Crystal  System  Theory  Remark  Result
V_Si defect in the near-interface region of SiO<sub>2</sub>-on-Si<sub>0.75</sub>Ge<sub>0.25</sub>(110) with Si<sub>0.75</sub>Ge<sub>0.25</sub> pseudomorphically strained to Si  8.5 Å into Si<sub>0.75</sub>Ge<sub>0.25</sub> from interface 2, local environment 1 Ge + 3 Si  HSE  one site in one model; a nearby site is lower; a lower state of another sort isn't counted; this method missed its lab check  ε(0/-1) − E<sub>VBM</sub>, Si<sub>0.75</sub>Ge<sub>0.25</sub> 0.52 eV; (0/-1) charge transition level below the CBM of Si<sub>0.75</sub>Ge<sub>0.25</sub> 0.37 eV; thermodynamic charge-state transition energy (0/-1) measured from the valence band top of amorphous SiO<sub>2</sub> 4.38 eV; trap level (0/-1) below E<sub>C</sub> of a-SiO<sub>2</sub> 3.10 eV; ε(-1/-2) − E<sub>VBM</sub>, Si<sub>0.75</sub>Ge<sub>0.25</sub> 0.87 eV; (-1/-2) charge transition level below the CBM of Si<sub>0.75</sub>Ge<sub>0.25</sub> 0.02 eV
In on Si's site with added H near the interface of pseudomorphic Si0.75Ge0.25 on Si(001)  3.4 Å into the Si from interface 1  HISS  one site in one model; one charge is only metastable; the passivant doesn't stay bonded at the defect; the same calculation in HSE06 missed its lab check  ε(0/-1) − E<sub>VBM</sub>, Si<sub>0.75</sub>Ge<sub>0.25</sub> 2.14 eV; ε(0/-2) − E<sub>VBM</sub>, Si<sub>0.75</sub>Ge<sub>0.25</sub> 1.45 eV